First-principles data

[LAK on r2SCAN geometries] amorphous mixed oxide of indium, gallium and zinc in the atomic proportions 2:3:1, Zn atom (bonded to 5 O at 1.96 to 2.24 Å), defect-free, quenched sample 7 (remark: such values missed their lab check; a learned potential made the glass): quadrupole coupling C_Q of ⁶⁷Zn = 31.8 MHz
[r2SCAN+rVV10] otherwise H-covered Ge(001)-2×1, with its top layer of Si, reaction Cl* + H* → HCl(g) (recombinative desorption) at the two atoms of one dimer (Si-Cl and Si-H), 2.56 nm² cell: zero-point correction to the reaction energy (to the separated products) = -0.07 eV
[HSE06] MgO (Fm-3m), Na on Mg's site, net spin 1 μB at charge 0 and 0 μB at charge -1: transition level above valence band (0/-1) = 0.28 eV, transition level below conduction band (0/-1) = 6.26 eV
[PBEsol on HSE06 geometries] 4H-SiC, Ti–Mg complex (Ti(Si)–Mg(Si)), 4H polytype, charge -1, spin 1/2, on the quasi-cubic site of Si and the quasi-cubic site of Si, about C1 symmetry, nucleus: Ti with 4 C at 1.92 to 2.03 Å, part of the defect, 4.97 Å from the atom with the most spin (remark: transition-metal guests' couplings missed their lab check; the orbital term is left out, and may be large): axial ⁴⁷Ti hyperfine coupling b (A∥ = a + 2b) = 0.67 MHz